Task: estimate the rev-vdW-DF2 result for hexagonal Ti$_{4}$SnC$_{2}$Se in P$\bar{6}$m2, #187 (at p = 5 GPa).
Answer: density of states N(E) averaged over approximately E$_{F}$ ± 0.2 eV 0.442 states/eV per atom

Q: What does mTASK give for tetragonal VNi$_{6}$Si in P4/mmm, #123?
A: The density of states N(E) averaged over approximately E$_{F}$ ± 0.2 eV is 0.646 states/eV per atom.

Q: What does r2SCAN give for TiCu2Al in P63/mmc (+1.5% biaxial strain in the (0001) plane, other dimensions held)?
A: The density of states N(E) averaged over approximately E$_{F}$ ± 0.2 eV is 0.403 states/eV per atom, the E$_{strained}$ − E$_{unstrained}$ is 6.170 meV per atom and the half-trace of the in-plane stress tensor (compression negative) is 5.005 GPa.

Q: What does TPSS give for cubic Ti$_{2}$Pt$_{6}$B in Fm$\bar{3}$m, #225?
A: The density of states N(E) averaged over approximately E$_{F}$ ± 0.2 eV is 1.272 states/eV per atom, the spin polarization around the Fermi energy is 63.74 % and the largest local spin magnetic moment μ$_{spin}$ is 0.869 Bohr magnetons.

Q: What does LDA (VWN) give for PuPt in Cmcm?
A: The density of states N(E) averaged over approximately E$_{F}$ ± 0.2 eV is 3.810 states/eV per atom, the mean Fermi speed is 0.962 10⁵ m/s, the spin polarization around the Fermi energy is 87.01 % and the largest local spin magnetic moment μ$_{spin}$ is 4.798 Bohr magnetons.

Task: estimate the BLYP result for cubic Hf$_{7}$AlN$_{2}$ in Fm$\bar{3}$m, #225 (at the lattice parameters of Ti$_{7}$AlN$_{2}$).
Answer: density of states N(E) averaged over approximately E$_{F}$ ± 0.2 eV 0.721 states/eV per atom

Task: estimate the r2SCAN result for orthorhombic Mn$_{2}$FePd$_{6}$ in Fmmm, #69 ([100]–[010] shear strain: +1.5%) (remark: not the ground state).
Answer: density of states N(E) averaged over approximately E$_{F}$ ± 0.2 eV 0.479 states/eV per atom, spin polarization around the Fermi energy -47.77 % and largest local spin magnetic moment μ$_{spin}$ 4.007 Bohr magnetons

Q: What does r2SCAN give for rhombohedral OsNiF$_{6}$ in R$\bar{3}$, #148?
A: The density of states N(E) averaged over approximately E$_{F}$ ± 0.2 eV is 0.612 states/eV per atom, the spin polarization around the Fermi energy is -100 % and the largest local spin magnetic moment μ$_{spin}$ is 1.738 Bohr magnetons.

Q: What does PBEsol give for tetragonal CrPt$_{5}$ in P4/mmm, #123 (+1% (001) biaxial strain, out-of-plane dimension fixed)?
A: The density of states N(E) averaged over approximately E$_{F}$ ± 0.2 eV is 1.280 states/eV per atom, the spin polarization around the Fermi energy is 5.71 %, the atomic orbital magnetic moment (most magnetic element) is 0.016 Bohr magnetons, the E$_{strained}$ − E$_{unstrained}$ is 5.231 meV per atom and the half-trace of the in-plane stress tensor (compression negative) is 5.949 GPa.

Task: estimate the optB88-vdW result for FeIr2Al3 in P4/mmm (remark: doubtful: the average over energy may be far from the value at the Fermi level itself, and can even change the other way).
Answer: density of states N(E) averaged over approximately E$_{F}$ ± 0.2 eV 0.510 states/eV per atom

Task: estimate the r2SCAN result for rhombohedral Mg$_{4}$Pt$_{2}$Ag in R$\bar{3}$m, #166 (-0.8% (0001) biaxial strain).
Answer: density of states N(E) averaged over approximately E$_{F}$ ± 0.2 eV 0.343 states/eV per atom, E$_{strained}$ − E$_{unstrained}$ 1.246 meV per atom and half-trace of the in-plane stress tensor (compression negative) -1.325 GPa

Q: What does PBEsol give for rhombohedral Nb$_{2}$RuCo$_{3}$ in R$\bar{3}$m, #166 (+3% (0001) biaxial strain, out-of-plane dimension fixed)?
A: The density of states N(E) averaged over approximately E$_{F}$ ± 0.2 eV is 1.648 states/eV per atom, the E$_{strained}$ − E$_{unstrained}$ is 40.34 meV per atom and the half-trace of the in-plane stress tensor (compression negative) is 15.57 GPa.